formula  space group  case  method  remark  density of states N(E) averaged over approximately E<sub>F</sub> ± 0.4 eV [states/eV per atom]
monoclinic V<sub>6</sub>C<sub>5</sub>  C2/m  neutral C-site vacancy (v<sub>C</sub>) (site 1 of 3), supercell size: 33 atoms  LDA  -  0.517
Y-Ir-Ga compound YIrGa  Pnma  -  LDA  -  0.602
ZnPbSe2  P4/mmm  -  LDA (VWN)  -  0.245
hafnium gold nitride Hf2AuN  P6_3/mmc  Sb substituting for Au (SbAu), 1 in every 8 substituted  MS1  -  0.419
Ti<sub>2</sub>MnRh<sub>2</sub>CuGa<sub>2</sub>  P-4m2  neutral Rh-on-Cu antisite (RhCu), supercell size: 32 atoms  r²SCAN  -  0.357
InSb<sub>2</sub>Te<sub>4</sub>  -  sheet  HSE06  -  0.329
Ca5Ge3  I4/mcm  -  r²SCAN  doubtful: the average over energy may be far from the value at the Fermi level itself, and can even change the other way  0.467
Sc<sub>5</sub>Si<sub>2</sub>Te  Fmmm  -  r²SCAN  -  1.131
Nb-Au compound NbAu<sub>2</sub>  P6/mmm  Ni substitutional on Nb (NiNb), 1 of 9 replaced  r²SCAN  -  0.458
Nb2V3Al  R-3m  neutral Al-on-Nb antisite, 24-atom cell  r²SCAN  -  0.971
Sc<sub>6</sub>HfZrO<sub>12</sub> (scandium hafnium zirconium oxide)  Pm  -  TASK  -  0.092
Ca-Pd-In compound CaPd<sub>6</sub>In<sub>6</sub>  C2/m  neutral Pd-site vacancy (VPd) (site 2 of 2), supercell size: 26 atoms  WC  -  0.481
TaSn<sub>3</sub>S<sub>8</sub> (tantalum tin sulfide)  P-3m1  As substitutional on S (AsS) (site 4 of 4), 1 of 24 replaced  r²SCAN  -  0.268
Ti-Pt-Pd compound Ti<sub>2</sub>PtPd  Cmmm  Cd substitutional on Pd (CdPd), 1 of 8 replaced  HSEsol  -  0.773
Ti<sub>6</sub>V<sub>2</sub>CN<sub>3</sub>  Cm  Sn substitutional on Ti (Sn<sub>Ti</sub>) (site 1 of 6), 1 of 18 replaced  GGA-PBEsol  -  0.631
ScRh<sub>6</sub>As<sub>4</sub> (scandium rhodium arsenide)  P-6m2  neutral As-site vacancy (VAs) (6-fold site), supercell size: 33 atoms  LDA  doubtful: the average over energy may be far from the value at the Fermi level itself, and can even change the other way  0.521